Relaxed structures from a DFT study of Mn substituting for Al at the coincidence interface of RuAl(110) with Si-terminated 3C-SiC(111)

They can include metastable forms and reference structures, such as a clean host or a free molecule. Learned potentials proposed many of the starting structures, and made any amorphous part.

A periodic cell (Al77C80MnRu78Si80, net moment 2.9 μB), relaxed in r2SCAN with the first 66 atoms held:
316
Lattice="-8.9482 8.4365 0 -5.9655 -12.6547 0 -0.5415 -0.1772 22.9711" pbc="T T T"
Si -8.289 -10.577 20.204
Si -5.266 -9.76 20.234
Si -10.53 -8.459 20.198
Si -4.512 -6.818 20.2
Si -12.781 -6.377 20.186
Si -9.772 -5.571 20.23
Si -6.78 -4.674 20.187
Si -14.988 -4.277 20.176
Si -3.815 -3.89 20.176
Si -11.979 -3.455 20.225
Si -9.026 -2.583 20.207
Si -6.049 -1.75 20.206
Si -3.044 -0.958 20.249
Si -11.249 -0.465 20.199
Si -8.294 0.38 20.213
Si -5.274 1.254 20.211
Si -10.504 2.497 20.154
Si -7.533 3.328 20.23
Si -9.776 5.386 20.202
Si -7.515 -7.658 20.253
C -7.003 -9.369 20.807
C -9.242 -7.257 20.842
C -3.278 -5.556 20.793
C -11.516 -5.171 20.834
C -8.513 -4.281 20.769
C -5.529 -3.414 20.829
C -2.553 -2.675 20.818
C -10.742 -2.168 20.755
C -12.961 -0.067 20.777
C -10.011 0.809 20.804
C -7.011 1.589 20.839
C -9.258 3.713 20.79
C -6.299 4.602 20.774
C -8.579 6.693 20.828
C -6.235 -6.356 20.936
C -13.73 -3.068 20.883
C -7.768 -1.312 20.882
C -4.812 -0.457 20.858
C -1.851 0.372 20.894
C -4.04 2.533 20.858
Ru -6.372 -0.106 22.499
Ru -6.388 -4.475 22.636
Ru -15.377 -4.432 22.608
Ru -3.488 -0.151 22.619
Ru -9.481 -8.559 22.699
Ru -6.478 -8.618 22.744
Ru -3.326 -4.41 22.695
Ru -9.369 -4.341 22.678
Ru -9.439 -0.077 22.74
Al -11.008 1.851 22.734
Al -10.937 -6.439 22.801
Ru -12.351 -4.352 22.76
Al -4.968 -2.362 22.795
Al -2.024 -2.256 22.817
Al -10.909 -2.214 22.808
Al -7.884 -2.237 22.832
Al -7.847 1.945 22.787
Ru -6.439 4.141 22.818
Al -7.944 6.161 22.79
Al -7.885 -10.7 22.891
Al -7.975 -6.51 22.857
Al -4.991 -6.472 22.894
Al -13.923 -2.303 22.874
Ru -12.575 -0.149 22.872
Al -4.851 2.02 22.853
Ru -9.382 3.953 22.886
Al -7.368 -4.181 1.83
Al -4.388 -4.202 1.837
Ru -5.879 -2.083 1.836
Ru -8.901 2.184 1.822
Ru -8.884 6.324 1.835
Ru -5.904 -10.545 1.911
Al -10.32 -8.408 1.907
Al -7.413 -8.408 1.865
Ru -11.859 -6.301 1.897
Ru -8.895 -6.268 1.887
Ru -5.916 -6.3 1.931
Al -13.358 -4.2 1.903
Al -10.403 -4.168 1.912
Ru -11.871 -2.057 1.89
Ru -8.868 -2.083 1.858
Ru -2.935 -2.061 1.86
Al -10.33 0.022 1.906
Al -7.374 0.031 1.86
Al -4.42 0.023 1.851
Al -1.396 0.003 1.89
Ru -11.865 2.107 1.905
Ru -5.877 2.132 1.855
Ru -2.894 2.099 1.906
Al -4.476 -8.418 1.986
Al -7.35 4.25 1.991
Al -10.452 4.258 1.954
Al -7.366 -10.538 4.034
Ru -8.861 -8.422 3.99
Ru -5.921 -8.42 4.026
Al -10.363 -6.299 3.999
Al -7.397 -6.295 4.014
Al -4.405 -6.308 4.038
Ru -14.845 -4.212 4.001
Ru -11.877 -4.199 4.003
Ru -8.872 -4.179 3.966
Ru -5.887 -4.184 3.962
Ru -2.943 -4.194 4.005
Al -13.357 -2.082 4.036
Al -10.381 -2.075 3.995
Al -7.382 -2.074 3.982
Al -4.393 -2.077 4.003
Al -1.437 -2.088 3.984
Ru -11.861 0.034 4.018
Ru -8.876 0.041 3.977
Ru -5.895 0.026 3.96
Ru -2.909 0.019 3.987
Al -10.367 2.14 4.015
Al -7.41 2.142 3.978
Al -4.407 2.13 4.004
Ru -8.901 4.249 4.006
Ru -5.879 4.246 4.001
Al -7.405 6.343 3.998
Al -10.367 -8.414 6.075
Al -7.381 -8.419 6.116
Al -4.409 -8.404 6.12
Ru -11.899 -6.292 6.12
Ru -8.872 -6.301 6.1
Ru -5.901 -6.303 6.145
Al -13.377 -4.19 6.112
Al -10.365 -4.191 6.051
Al -7.39 -4.186 6.054
Al -4.401 -4.192 6.113
Ru -8.896 -2.072 6.089
Ru -5.885 -2.092 6.095
Al -10.373 0.041 6.105
Al -7.389 0.028 6.074
Al -4.397 0.013 6.07
Al -1.417 0.021 6.115
Ru -5.919 2.134 6.086
Ru -2.902 2.112 6.106
Ru -8.89 2.152 6.146
Al -10.384 4.243 6.116
Al -7.401 4.249 6.073
Ru -5.888 -10.523 6.173
Ru -11.861 -2.074 6.152
Ru -2.886 -2.089 6.155
Ru -11.859 2.152 6.154
Ru -8.893 6.346 6.152
Al -10.36 -6.306 8.144
Ru -8.897 -4.189 8.139
Al -7.405 -2.08 8.121
Al -4.426 2.114 8.105
Al -7.407 -10.529 8.247
Ru -8.886 -8.425 8.168
Ru -14.848 -4.222 8.247
Ru -11.837 -4.183 8.162
Ru -5.931 -4.237 8.192
Al -4.393 -2.128 8.23
Al -10.367 -2.024 8.244
Ru -5.863 0.001 8.153
Ru -2.92 -0.025 8.242
Ru -8.872 0.063 8.2
Al -7.362 2.137 8.242
Ru -8.86 4.263 8.225
Ru -5.926 4.263 8.152
Ru -5.897 -8.376 8.259
Al -7.419 -6.323 8.268
Al -4.417 -6.29 8.294
Ru -2.895 -4.186 8.276
Al -13.321 -2.06 8.283
Ru -11.874 0.094 8.25
Al -10.366 2.148 8.323
Mn -7.395 6.381 8.266
Al -1.403 -2.091 8.354
Al -10.409 -8.406 10.107
Al -7.443 -8.497 10.195
Al -7.511 -4.21 10.178
Al -4.513 -4.2 10.158
Al -13.234 -4.111 10.184
Al -10.305 -4.068 10.201
Al -10.384 0.083 10.237
Al -7.277 0.06 10.188
Al -10.248 4.213 10.226
Al -7.355 4.284 10.202
Al -4.423 -8.43 10.288
Ru -11.816 -6.286 10.326
Ru -5.984 -2.109 10.253
Ru -8.811 -2.042 10.302
Al -4.44 -0.131 10.275
Al -1.49 0.057 10.263
Ru -5.721 2.099 10.324
Ru -3.01 2.106 10.344
Ru -5.88 -10.539 10.361
Ru -9.061 -6.291 10.365
Ru -11.803 -2.046 10.453
Ru -8.769 2.089 10.531
Ru -11.967 2.222 10.648
Ru -6.085 -6.294 10.827
Ru -8.803 6.571 10.8
Ru -2.885 -2.301 10.857
Si -10.4 2.402 12.53
Si -8.296 -10.542 12.602
Si -5.366 -9.773 12.584
Si -4.507 -6.832 12.609
Si -12.734 -6.388 12.551
Si -9.752 -5.513 12.578
Si -15.009 -4.203 12.628
Si -11.999 -3.3 12.616
Si -9.044 -2.542 12.627
Si -6.074 -1.659 12.574
Si -11.319 -0.587 12.636
Si -5.357 1.323 12.621
Si -7.615 3.243 12.61
Si -10.566 -8.504 12.671
Si -7.589 -7.583 12.655
Si -6.789 -4.631 12.677
Si -3.854 -3.785 12.65
Si -3.123 -0.778 12.705
Si -8.337 0.477 12.654
Si -9.813 5.43 12.668
C -3.279 -5.511 13.132
C -6.284 -6.354 13.203
C -11.513 -5.067 13.196
C -2.59 -2.523 13.216
C -6.347 4.57 13.246
C -8.526 6.712 13.176
C -7.072 -9.28 13.287
C -9.316 -7.213 13.288
C -8.526 -4.244 13.285
C -5.557 -3.373 13.288
C -13.754 -2.993 13.305
C -7.796 -1.253 13.269
C -4.845 -0.391 13.288
C -13.043 -0.079 13.274
C -1.822 0.419 13.29
C -10.08 0.739 13.308
C -4.064 2.504 13.344
C -9.32 3.757 13.297
C -10.734 -2.175 13.406
C -7.063 1.647 13.383
Si -3.299 -5.542 15.104
Si -11.52 -5.095 15.123
Si -6.319 4.588 15.148
Si -8.541 6.702 15.133
Si -7.061 -9.301 15.173
Si -9.294 -7.212 15.18
Si -6.288 -6.372 15.154
Si -8.535 -4.25 15.169
Si -5.561 -3.395 15.167
Si -13.762 -2.99 15.175
Si -2.598 -2.551 15.162
Si -10.762 -2.159 15.231
Si -7.798 -1.28 15.167
Si -4.829 -0.421 15.175
Si -13.025 -0.061 15.16
Si -1.829 0.405 15.179
Si -10.045 0.774 15.177
Si -7.053 1.654 15.217
Si -4.062 2.503 15.209
Si -9.303 3.75 15.166
C -5.037 -5.109 15.735
C -11.044 4.182 15.749
C -6.548 -10.997 15.798
C -8.779 -8.889 15.83
C -5.8 -8.056 15.793
C -11.036 -6.789 15.768
C -8.023 -5.953 15.777
C -13.266 -4.697 15.761
C -10.269 -3.863 15.819
C -7.286 -2.985 15.793
C -4.314 -2.129 15.783
C -12.513 -1.741 15.813
C -1.329 -1.311 15.761
C -9.518 -0.892 15.831
C -6.548 -0.037 15.833
C -3.558 0.804 15.822
C -11.781 1.216 15.768
C -8.805 2.06 15.8
C -5.802 2.919 15.819
C -8.052 5.014 15.771
Si -6.545 -10.999 17.686
Si -8.778 -8.887 17.712
Si -5.791 -8.066 17.698
Si -11.03 -6.794 17.672
Si -8.025 -5.959 17.686
Si -5.042 -5.118 17.651
Si -13.26 -4.692 17.665
Si -10.27 -3.856 17.705
Si -7.286 -2.992 17.682
Si -4.311 -2.15 17.684
Si -12.505 -1.739 17.696
Si -1.329 -1.322 17.68
Si -9.52 -0.887 17.697
Si -6.544 -0.034 17.709
Si -3.559 0.803 17.706
Si -11.769 1.21 17.665
Si -8.785 2.056 17.682
Si -5.797 2.922 17.694
Si -11.034 4.169 17.659
Si -8.044 5.004 17.675
C -8.276 -10.594 18.323
C -5.286 -9.768 18.321
C -10.516 -8.472 18.302
C -7.51 -7.633 18.34
C -4.549 -6.798 18.301
C -12.775 -6.379 18.291
C -9.767 -5.553 18.319
C -6.77 -4.696 18.286
C -15.005 -4.266 18.29
C -3.815 -3.848 18.276
C -12.016 -3.444 18.312
C -9.008 -2.583 18.314
C -6.037 -1.732 18.321
C -3.063 -0.899 18.336
C -11.255 -0.472 18.292
C -8.276 0.37 18.324
C -5.285 1.231 18.326
C -10.524 2.475 18.271
C -7.533 3.31 18.312
C -9.779 5.421 18.288

A periodic cell (Al77C80MnRu78Si80, net moment 2.8 μB), relaxed in r2SCAN with the first 66 atoms held:
316
Lattice="-8.9482 8.4365 0 -5.9655 -12.6547 0 -0.5415 -0.1772 22.9711" pbc="T T T"
Si -8.289 -10.577 20.204
Si -5.266 -9.76 20.234
Si -10.53 -8.459 20.198
Si -4.512 -6.818 20.2
Si -12.781 -6.377 20.186
Si -9.772 -5.571 20.23
Si -6.78 -4.674 20.187
Si -14.988 -4.277 20.176
Si -3.815 -3.89 20.176
Si -11.979 -3.455 20.225
Si -9.026 -2.583 20.207
Si -6.049 -1.75 20.206
Si -3.044 -0.958 20.249
Si -11.249 -0.465 20.199
Si -8.294 0.38 20.213
Si -5.274 1.254 20.211
Si -10.504 2.497 20.154
Si -7.533 3.328 20.23
Si -9.776 5.386 20.202
Si -7.515 -7.658 20.253
C -7.003 -9.369 20.807
C -9.242 -7.257 20.842
C -3.278 -5.556 20.793
C -11.516 -5.171 20.834
C -8.513 -4.281 20.769
C -5.529 -3.414 20.829
C -2.553 -2.675 20.818
C -10.742 -2.168 20.755
C -12.961 -0.067 20.777
C -10.011 0.809 20.804
C -7.011 1.589 20.839
C -9.258 3.713 20.79
C -6.299 4.602 20.774
C -8.579 6.693 20.828
C -6.235 -6.356 20.936
C -13.73 -3.068 20.883
C -7.768 -1.312 20.882
C -4.812 -0.457 20.858
C -1.851 0.372 20.894
C -4.04 2.533 20.858
Ru -6.372 -0.106 22.499
Ru -6.388 -4.475 22.636
Ru -15.377 -4.432 22.608
Ru -3.488 -0.151 22.619
Ru -9.481 -8.559 22.699
Ru -6.478 -8.618 22.744
Ru -3.326 -4.41 22.695
Ru -9.369 -4.341 22.678
Ru -9.439 -0.077 22.74
Al -11.008 1.851 22.734
Al -10.937 -6.439 22.801
Ru -12.351 -4.352 22.76
Al -4.968 -2.362 22.795
Al -2.024 -2.256 22.817
Al -10.909 -2.214 22.808
Al -7.884 -2.237 22.832
Al -7.847 1.945 22.787
Ru -6.439 4.141 22.818
Al -7.944 6.161 22.79
Al -7.885 -10.7 22.891
Al -7.975 -6.51 22.857
Al -4.991 -6.472 22.894
Al -13.923 -2.303 22.874
Ru -12.575 -0.149 22.872
Al -4.851 2.02 22.853
Ru -9.382 3.953 22.886
Al -7.369 -4.181 1.831
Al -4.389 -4.203 1.839
Ru -5.879 -2.083 1.835
Ru -8.9 2.184 1.821
Ru -8.884 6.324 1.836
Ru -5.903 -10.544 1.91
Al -10.32 -8.408 1.906
Al -7.414 -8.408 1.864
Ru -11.859 -6.301 1.897
Ru -8.898 -6.268 1.89
Ru -5.919 -6.302 1.927
Al -13.358 -4.2 1.9
Al -10.402 -4.166 1.912
Ru -11.872 -2.055 1.89
Ru -8.868 -2.081 1.86
Ru -2.933 -2.062 1.864
Al -10.33 0.023 1.91
Al -7.374 0.031 1.862
Al -4.42 0.021 1.852
Al -1.397 0.002 1.889
Ru -11.865 2.107 1.904
Ru -5.875 2.13 1.851
Ru -2.894 2.099 1.906
Al -4.475 -8.418 1.987
Al -10.453 4.258 1.957
Al -7.351 4.251 1.989
Al -7.369 -10.538 4.033
Ru -8.863 -8.42 3.989
Ru -5.924 -8.421 4.023
Al -10.371 -6.299 4.01
Al -7.396 -6.294 4.014
Al -4.418 -6.306 4.024
Ru -14.844 -4.209 3.997
Ru -11.878 -4.193 4
Ru -8.874 -4.179 3.97
Ru -5.889 -4.181 3.961
Ru -2.943 -4.197 4.011
Al -13.357 -2.079 4.036
Al -10.38 -2.071 3.995
Al -7.386 -2.071 3.982
Al -4.393 -2.079 4.004
Al -1.425 -2.092 4.001
Ru -11.863 0.042 4.024
Ru -8.876 0.048 3.983
Ru -5.894 0.022 3.961
Ru -2.907 0.015 3.989
Al -10.37 2.14 4.017
Al -7.398 2.139 3.962
Al -4.405 2.127 4.004
Ru -8.899 4.237 4.007
Ru -5.878 4.241 3.997
Al -7.406 6.34 3.997
Al -10.368 -8.416 6.076
Al -7.377 -8.42 6.113
Al -4.414 -8.404 6.117
Ru -11.885 -6.293 6.104
Ru -8.865 -6.301 6.103
Ru -5.894 -6.304 6.145
Al -13.373 -4.185 6.11
Al -10.369 -4.187 6.055
Al -7.386 -4.186 6.053
Al -4.408 -4.19 6.111
Ru -11.864 -2.064 6.149
Ru -8.896 -2.069 6.096
Ru -5.888 -2.089 6.094
Al -10.374 0.046 6.111
Al -7.392 0.027 6.077
Al -4.399 0.016 6.072
Al -1.415 0.015 6.116
Ru -5.929 2.131 6.082
Ru -2.903 2.111 6.107
Al -10.383 4.24 6.121
Al -7.397 4.244 6.066
Ru -5.891 -10.523 6.166
Ru -2.893 -2.092 6.159
Ru -11.86 2.153 6.171
Ru -8.896 2.151 6.159
Ru -8.888 6.34 6.153
Ru -8.889 -4.195 8.135
Al -7.396 -2.093 8.13
Al -4.437 2.13 8.101
Al -7.397 -10.544 8.245
Ru -8.875 -8.429 8.165
Al -10.352 -6.308 8.151
Ru -14.854 -4.224 8.249
Ru -11.837 -4.186 8.17
Ru -5.928 -4.237 8.191
Al -4.405 -2.116 8.231
Al -10.38 -2.043 8.238
Ru -5.874 0.006 8.154
Ru -2.93 -0.022 8.243
Ru -11.874 0.088 8.243
Ru -8.881 0.063 8.202
Al -7.371 2.141 8.247
Ru -8.861 4.27 8.229
Ru -5.931 4.269 8.155
Ru -5.89 -8.383 8.258
Al -7.415 -6.325 8.272
Al -4.413 -6.291 8.306
Ru -2.901 -4.182 8.268
Al -13.332 -2.081 8.281
Al -1.417 -2.087 8.349
Mn -10.364 2.151 8.297
Al -7.387 6.392 8.29
Al -10.402 -8.405 10.102
Al -7.438 -8.501 10.196
Al -7.512 -4.202 10.179
Al -4.514 -4.195 10.157
Al -13.241 -4.115 10.189
Al -10.304 -4.075 10.196
Al -7.277 0.049 10.192
Al -10.4 0.102 10.234
Al -10.252 4.202 10.22
Al -7.348 4.275 10.208
Al -4.422 -8.431 10.289
Ru -5.98 -2.112 10.26
Ru -8.831 -2.038 10.289
Al -4.444 -0.131 10.277
Al -1.488 0.052 10.261
Ru -5.72 2.097 10.327
Ru -3.008 2.103 10.339
Ru -5.88 -10.54 10.368
Ru -11.803 -6.293 10.352
Ru -9.04 -6.294 10.372
Ru -11.808 -2.045 10.453
Ru -8.757 2.083 10.533
Ru -11.965 2.236 10.652
Ru -6.074 -6.292 10.819
Ru -8.815 6.547 10.784
Ru -2.89 -2.298 10.852
Si -10.405 2.404 12.533
Si -8.298 -10.54 12.6
Si -5.365 -9.772 12.586
Si -4.51 -6.832 12.609
Si -12.738 -6.389 12.556
Si -9.751 -5.513 12.577
Si -15.01 -4.2 12.624
Si -3.855 -3.782 12.649
Si -12 -3.3 12.615
Si -9.041 -2.54 12.619
Si -6.073 -1.656 12.577
Si -11.319 -0.587 12.636
Si -5.356 1.324 12.624
Si -7.617 3.242 12.612
Si -10.571 -8.501 12.669
Si -7.592 -7.581 12.651
Si -6.788 -4.63 12.675
Si -3.123 -0.778 12.704
Si -8.335 0.479 12.654
Si -9.812 5.43 12.664
C -3.283 -5.51 13.129
C -6.286 -6.353 13.203
C -11.513 -5.066 13.194
C -2.589 -2.523 13.214
C -6.351 4.57 13.249
C -8.526 6.714 13.173
C -7.073 -9.278 13.285
C -9.319 -7.212 13.287
C -8.525 -4.242 13.283
C -5.557 -3.371 13.289
C -13.754 -2.992 13.306
C -7.795 -1.251 13.27
C -4.844 -0.389 13.29
C -13.042 -0.079 13.274
C -1.824 0.42 13.289
C -10.08 0.74 13.307
C -4.064 2.507 13.344
C -9.322 3.757 13.297
C -10.732 -2.175 13.402
C -7.062 1.648 13.385
Si -3.301 -5.542 15.104
Si -11.52 -5.095 15.122
Si -6.32 4.588 15.149
Si -8.541 6.702 15.133
Si -7.062 -9.3 15.172
Si -9.295 -7.211 15.18
Si -6.289 -6.372 15.153
Si -8.535 -4.248 15.167
Si -5.562 -3.394 15.167
Si -13.763 -2.99 15.175
Si -2.598 -2.551 15.161
Si -10.762 -2.159 15.228
Si -7.798 -1.28 15.166
Si -4.829 -0.42 15.176
Si -13.025 -0.061 15.16
Si -1.83 0.406 15.178
Si -10.045 0.775 15.176
Si -7.053 1.654 15.219
Si -4.062 2.505 15.209
Si -9.304 3.75 15.166
C -5.038 -5.109 15.735
C -11.045 4.182 15.748
C -6.549 -10.996 15.797
C -8.779 -8.888 15.83
C -5.8 -8.055 15.793
C -11.037 -6.788 15.768
C -8.024 -5.952 15.776
C -13.266 -4.696 15.761
C -10.269 -3.863 15.817
C -7.286 -2.984 15.793
C -4.314 -2.128 15.783
C -12.513 -1.74 15.812
C -1.33 -1.31 15.76
C -9.519 -0.892 15.83
C -6.548 -0.036 15.834
C -3.558 0.805 15.822
C -11.781 1.217 15.767
C -8.805 2.061 15.8
C -5.803 2.919 15.821
C -8.053 5.015 15.771
Si -6.546 -10.999 17.685
Si -8.778 -8.887 17.712
Si -5.791 -8.065 17.698
Si -11.03 -6.794 17.672
Si -8.025 -5.959 17.686
Si -5.043 -5.117 17.651
Si -13.26 -4.692 17.665
Si -10.27 -3.856 17.704
Si -7.287 -2.992 17.681
Si -4.311 -2.149 17.684
Si -12.505 -1.738 17.695
Si -1.33 -1.322 17.68
Si -9.52 -0.887 17.696
Si -6.544 -0.034 17.709
Si -3.559 0.804 17.706
Si -11.769 1.21 17.664
Si -8.785 2.057 17.683
Si -5.797 2.923 17.695
Si -11.034 4.169 17.658
Si -8.044 5.004 17.675
C -8.276 -10.593 18.323
C -5.286 -9.768 18.321
C -10.516 -8.472 18.303
C -7.51 -7.632 18.34
C -4.549 -6.797 18.3
C -12.775 -6.379 18.291
C -9.768 -5.552 18.319
C -6.77 -4.696 18.286
C -15.005 -4.266 18.29
C -3.815 -3.847 18.276
C -12.016 -3.444 18.312
C -9.008 -2.583 18.314
C -6.037 -1.731 18.321
C -3.063 -0.899 18.336
C -11.255 -0.472 18.291
C -8.277 0.37 18.323
C -5.285 1.231 18.327
C -10.525 2.475 18.271
C -7.533 3.31 18.312
C -9.779 5.422 18.288
